Computed values

Within r2SCAN, tetragonal NbPO5(001) (space group P42/m) (remark: may be polar) is found to have a surface energy of 1.3 J/m^2.
Within r²SCAN+U, orthorhombic FeMoF6(100) (space group Pmn21) is found to have a surface energy of 0.7 J/m^2.
Within r2SCAN, orthorhombic TaPtCu(110) (space group Pnma) is found to have a surface energy of 2.1 J/m^2.
Within r²SCAN+rVV10, monoclinic C5H4(100) (space group Cm) is found to have a surface energy of 0.1 J/m^2.
Within r2SCAN, orthorhombic Cs2AuBi(100) (space group Cmme) is found to have a surface energy of 0.1 J/m^2.
triclinic Rb6PbMgSc4S12(-211) (space group P-1) was studied in r2SCAN, where its surface energy equals 0.3 J/m^2.
Within r2SCAN, double perovskite Ca2ScOsO6(10-1) is found to have a surface energy of 1.6 J/m^2.
Within PBEsol, trigonal Co3Ni3C(10-11) (space group P31m) is found to have a surface energy of 2.5 J/m^2.
tetragonal MnCoGa2(110) (space group P4/mmm) was studied in r2SCAN, where its surface energy equals 1.4 J/m^2.
Experimentally, CaCO3 (R-3c) has a surface energy of 0.23 J/m² (single crystal, solid-vapour). aragonite CaCO3(001) (space group Pnma) was studied in r2SCAN, where its surface energy equals 0.7 J/m^2.
Within r2SCAN, the (110) surface of Ag3Cl2F (space group I4/mmm) is found to have a surface energy of 0.2 J/m^2.
The (001) surface of FeCo4Ga3 (space group P4/mmm) was studied in r2SCAN, where its surface energy equals 2.3 J/m^2.
Within r²SCAN+U, rhombohedral Sr2CrOsO6(01-15) (space group R-3) (remark: may be polar) is found to have a surface energy of 1.5 J/m^2.
Within r2SCAN, trigonal Mn2Fe2GaGe(0001) (space group P3m1) is found to have a surface energy of 1.3 J/m^2.
orthorhombic Pr3Ni4As4(017) (space group Immm) (no spin) was studied in r2SCAN, where its surface energy equals 1.0 J/m^2.
Within r2SCAN, rhombohedral Ta2Mn3Co(12-32) (space group R-3m) is found to have a surface energy of 2.7 J/m^2.
orthorhombic CoRhGe(110) (space group Cmcm) was studied in r2SCAN, where its surface energy equals 1.8 J/m^2.
Within r2SCAN, the (121) surface of Ca2RuSbO7 (space group Imma) (remark: may be polar) is found to have a surface energy of 1.4 J/m^2.
cubic RaBaCaIrO6(210) (space group F-43m) was studied in r2SCAN, where its surface energy equals 1.2 J/m^2.
The (110) surface of W4H3 (space group I-43d) was studied in r2SCAN (remark: perhaps lowered by a distortion), where its surface energy equals 0.5 J/m^2.
monoclinic Cs4Fe2Mo2O11(001) (space group P21/m) was studied in r2SCAN, where its surface energy equals 0.2 J/m^2.
The (100) surface of SnNbO3F (space group P21/c) was studied in r2SCAN, where its surface energy equals 0.1 J/m^2.
The (20-1) surface of Pd2TiO6 (space group P2/m) was studied in r2SCAN, where its surface energy equals 1.2 J/m^2.
Within PBEsol, A15 Nb3Al(111) (space group Pm-3n) is found to have a surface energy of 2.3 J/m^2.
monoclinic Si2B11P(001) (space group Cm) was studied in r2SCAN (remark: may be polar), where its surface energy equals 2.7 J/m^2.
The (10-10) surface of Zr2Nb3Fe7 (space group P-3m1) was studied in PBEsol, where its surface energy equals 2.7 J/m^2.
The (010) surface of Na2CoAlO4 (space group Pc) was studied in r2SCAN, where its surface energy equals 0.8 J/m^2.
Within r2SCAN, monoclinic Cs8CrO5(N3)3F(100) (space group C2) (no spin) (remark: may be polar) is found to have a surface energy of 0.2 J/m^2.
Within r²SCAN+rVV10, cubic Tl4In2Se5(110) (space group P4132) (remark: perhaps lowered by a distortion) is found to have a surface energy of 0.4 J/m^2.
Within r2SCAN, cubic Ti4Fe3Pd4Sn4(210) (space group P-43m) is found to have a surface energy of 1.6 J/m^2.
Within r2SCAN, the (11-20) surface of Hf3O (space group R-3c) is found to have a surface energy of 2.1 J/m^2.
Within r2SCAN, hexagonal CoPd3Ge2(20-21) (space group P-62m) is found to have a surface energy of 1.5 J/m^2.